Computed values

crystal, case, method, remark, ¹¹⁵In quadrupolar coupling constant C_Q [MHz]
amorphous ternary oxide containing indium and zinc in a mole ratio of 5 to 1, "In atom (bonded to 6 O at 2.12 to 2.32 Å), pristine structure from quench run 4", HSE06 on r2SCAN geometries, "such values missed their lab check, which had only other elements; a learned potential made the glass", 201